Simulation summary

* MgV4Os5 (space group P4/mmm): r²SCAN (remark: the magnetic order is undecided) largest atomic moment 0.25 μB, magnetisation 0.05 T, size of the spin polarisation at Fermi level 15 %, lead of parallel spins over the best other order 0.0 meV per magnetic atom
* Sr2Ti3O8 (strontium titanium oxide) (space group C2/m), gap: HSE06, wavelength: 589, thickness: 500: r2SCAN with independent particles and HSE06's gap spread of the onset of absorption between polarisations 0.10 eV, absorption coefficient at 589 nm 0.00 per μm, limiting solar efficiency of a film 500 nm thick 0.0 %, electronic permittivity by independent particles 4.14, Abbe number 27.3